Si(111), with one H on each top Si atom, etch step (*Si)SiHCl2 + H2O(g) → *SiH + SiHCl2(OH)(g) (H2O breaking the last Si-Si back bond), 1.15 nm² cell by HSE06-D3(BJ)//r2SCAN+rVV10 with a ωB97M-V cluster correction (remark: not checked against measurements) → E_ads of the reactant (negative if bound) -0.18 eV, reaction energy from separated reactants to separated products -0.68 eV, reaction energy ΔEr (free reactants to adsorbed products, desorption excluded) -0.94 eV, E_des of the gaseous product 0.26 eV
silanol-terminated SiO2(101) in the α-cristobalite structure, αOH = 4.9 OH/nm² (single silanols only), reaction O-HfBr3* + H2O → O-HfBr2(OH)* + HBr (co-reactant's ligand exchange; following O-H* + HfBr4 → O-HfBr3* + HBr; the grafted Hf is bonded to one O and one OH of the surface), A = 1.63 nm² per surface cell by ωB97M-V//r2SCAN+rVV10 (remark: not checked against measurements) → reactant adsorption energy (negative if bound) -1.00 eV, reaction energy from separated reactants to separated products 0.26 eV, E(adsorbed products) − E(separated reactants), before desorption 0.00 eV, desorption energy of the volatile product 0.26 eV
dimerized Si0.5Ge0.5(100)-(2×1) with all dimer atoms singly capped by hydrogen, etch step (*Ge)(*GeH)(*Si)SiH + H2O(g) → (*Ge)(*GeH)SiH(OH) + *SiH (H2O breaking the Si-Si back bond), Si site, nearest neighbors before the step: H 1.49 Å, Si 2.36 Å, Ge 2.40 Å, Ge 2.45 Å, bond broken: 2.36 Å, cell area: 1.22 nm² by rev-vdW-DF2//r2SCAN+rVV10 (remark: not checked against measurements; one random arrangement of the alloy) → E_ads of the reactant (negative if bound) -0.22 eV, ΔE (separated reactants → product) -0.13 eV, reaction energy from separated reactants to product at the most favorable site found -0.18 eV